Calculated properties

compound & symmetry & case & functional & remark & result & experimental value \\
\hline
tetragonal Cd$_4$BeS$_5$ & #82 & - & PET-OMAD-S+D3(BJ) (machine-learned potential) & - & second-order elastic constant C$_{44}$ 31.33 GPa; highest phonon frequency at q = 0 for the cell used in the calculation 523.4 cm^-1; Poisson's ratio from the Hill-averaged bulk and shear moduli 0.357; polycrystalline longitudinal elastic wave velocity v$_l$ 4.564 km s⁻¹; shear sound speed (polycrystalline) 2.150 km s⁻¹; Debye temperature Θ$_D$ from the average sound velocity 259.3 K & - \\
monoclinic Nb$_3$Bi$_4$LiO$_{14}$ & #15 & neutral vacant O site (VO) (site 3 of 7), periodic cell with 44 atoms & DD-r²SCANH & doubtful & computed widest gap in the density of states around E$_F$ 2.132 eV & undoped Nb3Bi4LiO14 (C2/c): band gap = 3.0 eV \\
rhombohedral Al$_7$P$_3$AsSb$_3$ & #160 & S on the P site (SP) (site 2 of 3), substituted fraction x = 1/9 & r²SCAN50 & - & largest single-site spin moment (m$_{max}$) 0.061 μ_B & - \\
trigonal Sn$_2$HfS$_6$ & #162 & ultrathin sheet, 2-layer stack & rVV10 & - & cleavage energy 0.35 J/m2 & - \\
orthorhombic trichromium dicarbide (Cr$_3$C$_2$) & #63 & (110) surface plane, 10.7 Å thick & DFT-LDA & - & WF 4.09 eV & - \\
rhombohedral Fe$_4$Se$_3$S$_3$ & #155 & - & v2-sregTM & - & net magnetization 0.17 μB/atom & - \\
trigonal Cr$_2$SbTe$_6$(11$\bar{2}$0) surface & #162 & 10.5 Å thick & GGA-PBEsol & not the ground state & electronic density of states near the Fermi level (within about 0.2 eV) 0.605 states/eV per atom; spin polarization near the Fermi level 27.20 %; largest single-site spin moment (m$_{max}$) 2.663 μ_B & - \\
monoclinic TlLiCl$_4$ & #12 & ultrathin sheet, 3-layer stack & DFT-LDA & - & valence band maximum below the vacuum level 7.99 eV & - \\